DFT results

crystal, space group, system, method, VBM depth below vacuum [eV], measured
Nb2O5(010), "Pmmn, No. 59", 12.9 Å film, r2SCAN+D3(BJ), 6.1, Nb2O5 (phase not stated): ionisation energy = 7.79 eV